Computed values

Crystal  Symmetry  Case  Method  Remark  Formation energy [eV]
orthorhombic HgZn2S3  Pmm2  neutral Zn vacancy (V_Zn) (site 1 of 3), relative to the pure elements, supercell of 48 atoms  HSE06  doubtful: it includes the strain energy of another functional's geometry  4.9
tetragonal Sr3Ir4Sn4  I-42m  neutral Ir on the Sn site (Ir_Sn), relative to the pure elements, supercell of 33 atoms  r²SCAN+SOC  doubtful: it includes the strain energy of another functional's geometry  1.3
orthorhombic TaNb2WS8  Imm2  neutral W on the Nb site (W_Nb), relative to the pure elements, supercell of 24 atoms  rVV10  -  0.8
monoclinic Au3InGaSn  P21/m  neutral Sn on the Ga site (Sn_Ga), relative to the pure elements, supercell of 24 atoms  r²SCAN  -  0.4
rhombohedral Ba2RuAlO6  R-3m  neutral Ba vacancy (V_Ba) (site 1 of 2), relative to the pure elements, supercell of 40 atoms  SOGGA  not the ground state; doubtful: it includes the strain energy of another functional's geometry  7.2
orthorhombic CoAl3  Cmcm  neutral Co vacancy (V_Co), supercell size: 24 atoms, chemical potential limit: Al-rich  WC  doubtful: it includes the strain energy of another functional's geometry  0.5
monoclinic Ba2ScP2  C2/c  neutral N interstitial (N_i), relative to the pure elements, supercell of 30 atoms  PET-OMAD-S (machine-learned potential)  -  -1.7
hexagonal ordered Ge1.5Si1.5N4  P-6  neutral F interstitial (F_i), relative to the pure elements, supercell of 28 atoms  PBEsol  -  -0.5
MgCd2HgTe4  Pm  neutral Te vacancy (next to 3 Cd and 1 Mg), 32-atom cell, from the pure elements  r²SCAN  -  3.1
monoclinic TaW2MoGe8  Pm  neutral Ge vacancy (V_Ge) (site 5 of 8), relative to the pure elements, supercell of 24 atoms  AM05  doubtful: it includes the strain energy of another functional's geometry  2.1
cubic Cs2RbFeF6  Fm-3m  neutral Li interstitial (Li_i), relative to the pure elements, supercell of 30 atoms  PBEsol  -  -1.4
monoclinic ordered Ga0.5Al0.5P  P21/m  neutral Ga on the Al site (Ga_Al), relative to the pure elements, supercell of 32 atoms  r²SCAN+D4  doubtful: it includes the strain energy of another functional's geometry  0.1